Computed values

| compound | case | functional | remark | instantaneous force on the projectile [eV/Å] | distance from the impinging particle to its closest platinum neighbor [Å] | projectile depth d below the host's uppermost atom (d < 0 above it) [Å] | projectile KE [eV] |
|---|---|---|---|---|---|---|---|
| bare (111) face of Pt | one impact of a neutral 6.8 eV Xe atom, incident at 30° from the normal, on a line that passes 1.38 Å from Pt at the top and 1.86 Å from Pt at the top, slab at 0 K, at the moment of the greatest force on the projectile | r2SCAN molecular dynamics | one trajectory, not a mean | 12.6 | 2.14 | -1.92 | 2.96 |